First-principles data

When the rhombohedral Co1 Fe3 Sc2 (10-17) surface in R-3m is calculated with r²SCAN, the surface energy per unit area is 2.27 J/m^2.